DFT results

Formula	Space group	System	Method	(+/−) transition level above the valence band [eV]	(+/−) transition level below the conduction band [eV]
Cd2TeSe	I-42d	F on Se's site	r2SCAN+rVV10 with HSE06 band edges	1.28	0.19